Simulation summary

CuCdGaS3 in P-4 / r2SCAN meta-GGA / magnetic moment: 0.00 μB per atom
Pd₄Ge in Cmmm / r2SCAN meta-GGA / shear modulus: 51 GPa / Young's modulus: 138 GPa